| crystal | symmetry | case | theory | remark | result |
|---|---|---|---|---|---|
| TiSi2 | - | (001) film, about 11 Å thick, with V for the outermost Ti | DFT (PBEsol) | - | density of states within about 0.2 eV of the Fermi level 0.600 states/eV per atom |
| MnP-type CrP | Pnma | (010) surface, 4.5 Å film | DFT (r2SCAN) | doubtful | surface energy 2.18 J/m² |